Computed values

Al2Ca3Ge2O12Sr (space group R3m, rhombohedral)
functional: r2SCAN+rVV10
calculated energy gap: 0.0 eV